DFT results

PBEsol run on tetragonal (P42/nmc) HfO2 doped with 6.25 at.% Ti (cation basis), film constrained in plane to the (001) net of the polar phase, biaxially strained by 0%, own lowest-energy orientation, alloy modeled by one Hf30Ti2O64 SQS (remark: not checked against measurements; the tetragonal cell is distorted, and is tetragonal only on average) finished: average high-frequency dielectric constant ε∞ = 5.22
HSE06-D3(BJ)//r2SCAN+rVV10 run on otherwise Cl-covered Ge(001)-2×1, reaction SiH3CH3(g) → SiH2CH3* + H* (dissociative adsorption) at the two atoms of one dimer (bare Ge and bare Ge), 2.56 nm² cell (remark: r2SCAN+rVV10 missed its lab check on barriers) finished: forward reaction barrier from the adsorbed state = 0.82 eV, transition state energy with respect to the isolated reactants = -0.23 eV, activation energy of the reverse reaction = 1.70 eV
ωB97X-D3(BJ) run on gaseous WF3(OH)⁺, doublet, cation of: trifluoro(hydroxo)tungsten finished: net atomic charge of tungsten in the Hirshfeld scheme = 1.19 e, q_Hirshfeld per F atom = -0.09 e, OH group charge (Hirshfeld) = 0.09 e, W Hirshfeld spin population = 0.81, Hirshfeld atomic spin population of each F = 0.04, spin population (Hirshfeld) of the hydroxido ligand = 0.05
r2SCAN+rVV10 run on adsorbed Cl2 on the O-terminated TiN(111) surface, where O fully occupies the next N layer and every third O carries one H, undissociated, 1.08 molecules/nm² (remark: an idealized termination; at best metastable, as a reacted form is lower in r2SCAN+rVV10) finished: Bader charge on the adsorbate (net, positive for electron loss) = -0.15 e, adsorbate-induced work function change = 0.95 eV
ωB97M-V/SMD//B3LYP-D4 with no outer waters and a literature proton hydration energy run on [Pd(C3H4N2)(H2O)3]²⁺(aq) ⇌ [Pd(C3H4N2)(OH)(H2O)2]⁺(aq) + H⁺(aq), ligand, in any protonation state: pyrazole (remark: this method missed its lab check; the method's mean absolute error on like measurements is 4.1 log units) finished: acid dissociation constant (pKa) at 25 °C = -1.9, ΔG° of reaction at 25 °C = -11.0 kJ mol⁻¹
HSE06 run on diamond cubic Si (Fd-3m), O on Si's site, in its lowest form at each charge finished: V_rel (q = -1, EF = VBM) = -11.7 Å^3, Ω_rel for q = -1 with EF at the conduction-band minimum = -8.8 Å^3, minimum dE_f/dε over defect orientations for biaxial tensile strain in the (001) plane, q = -1, EF at the VBM = 17 meV/%, (dE_f/dε_∥)_max over orientations, (001) biaxial strain, tension positive, q = -1, EF = E_VBM = 235 meV/%, strain derivative of the defect formation energy for uniaxial stress along [110] (tensile strain positive), charge state -1, EF at the VBM, minimum over defect orientations = 8 meV/%, upper limit over orientations of the formation energy vs. tensile strain slope, uniaxial stress along [110], charge -1, Fermi energy at the valence band edge = 168 meV/%
rev-vdW-DF2 run on SiI3OH on Si-terminated Mo5Si3(110) finished: vibrational zero-point energy change accompanying adsorption = 0 eV, Bader charge on the adsorbate (net) = -0.02 e, ΔΦ (after minus before adsorption) at one adsorbate per 1.01 nm² = -0.57 eV, highest harmonic vibrational frequency of the adsorbate = 3204 cm^-1
ωB97M-V//ωB97X-D3(BJ) run on gaseous Zn(NMe2)2, name: bis(dimethylamido)zinc finished: E(cation//cation) − E(cation//neutral) = -0.24 eV
ωB97M-V/SMD//B3LYP-D4 run on the aqueous cleavage of the Si-C bond of Si(OH)3-C(SiH3)3 (a cluster model of SiC or SiCO) by OH⁻, 3 further explicit waters, etchant at 1 mol/L, associative path (remark: this method missed its lab check; the change with temperature is unreliable) finished: Gibbs energy of activation at 80 °C taken as the largest increase from the reactants or any preceding minimum = 63.4 kJ mol⁻¹, lg(k/s⁻¹) per bond from Eyring theory at 80 °C and c(etchant) = 1 mol/L = 3.5
LAK on r2SCAN geometries run on amorphous InGaZnO_x (In/Ga/Zn molar ratio 1/3/2), O atom (bonded to 1 In, 2 Ga and 1 Zn at 1.93 to 2.24 Å), defect-free, melt-quenched sample 3 (remark: such values missed their lab check; a learned potential made the glass; the sign means little, as η is near 1) finished: ¹⁷O C_Q = -2.41 MHz
transition-state theory on optB88-vdW//r2SCAN+rVV10 run on monoclinic ZrO2(-111), hydroxylated (4.5 bridging OH per nm²), tricarbonyl(trimethylenemethane)ruthenium adsorbed on a full inhibitor layer of 3-hexyne (bound by hexyne + H* → C6H11*; 3.0 per nm²), less one molecule per cell,, 1.33 nm² supercell, gas pressure 10 Pa (remark: not checked against measurements; the reference layer relaxed to a lower form; with estimated vibrations) finished: log10(θ) at adsorption-desorption equilibrium for the intact molecule, 250 °C, reactions ignored = -7.3
RPBE run on Rh SIA diffusion along the Σ3(111)[1-10] STGB of CsCl-type RhAl (remark: not checked against measurements; the defect's lowest form includes an antisite, and might come apart) finished: activation energy for migration along [1-10] = 0.92 eV, activation energy for migration along [11-2] = 0.92 eV, lowest-direction migration energy relative to bulk = 0.44 eV, migration barrier in the easiest direction minus the bulk's, plus the segregation energy = -4.60 eV